Calculated properties

1. Ti3Pd5 [P4/mmm], (001) biaxial strain, ε = +1.5%: DFT (PBEsol) average volume per atom 15.3 Å³/atom